Calculated properties

Mn3GaN (R-3m), O substituting for N, 1 in 7 | PBEsol | lattice constant a 5.267 Å | lattice constant c 6.450 Å | mean distance from the doped site to its 6 nearest neighbours 1.875 Å | change in volume per atom 0.144 %